Calculated properties

RhCu3Ga3 (space group P63/m, no. 176), (0001) facet, thickness t = 10.3 Å; AM05 (remark: doubtful: it includes the strain energy of another functional's geometry); surface energy 1.38 J/m2
In2Te, slab cut parallel to the (100) plane, ≈9 Å thick, In → Ag substitution at the outermost In sites; HSE; E_vac − E_F 4.77 eV
CdZnTe2 (space group P3m1, no. 156), point defect Zn_i^×, 36-atom supercell, referenced to the pure elements; HSE; E_form 1.80 eV
TiNbSi2As2 (space group P4mm, no. 99), point defect Mn_Ti, site fraction 1/4; OFR2 (remark: doubtful: it includes the strain energy of another functional's geometry); substitutional energy 2.04 eV
RuAl2 (space group Fddd), (001) surface, 8.8 Å film; DFT-LDA; E_vac − E_F 4.53 eV
antiperovskite Co3AlC, point defect V_C^×, simulation box of 35 atoms; optPBE-vdW; electronic DOS in a window of about ±0.4 eV centered on the Fermi energy 0.733 states/eV per atom; spin polarisation near the Fermi level -10.82 %; total magnetization of the cell 3.99 Bohr magnetons; highest spin moment of any atom 0.391 Bohr magnetons
Li2NiIn (space group F-43m), (110) surface, 10.8 Å film; GGA-PBEsol; electronic DOS in a window of about ±0.2 eV centered on the Fermi energy 0.473 states/eV per atom
InGa3P3Sb (space group Pm); r²SCAN; length of lattice vector a 7.030 Å; cell parameter along the b axis 4.060 Å; cell length c 7.051 Å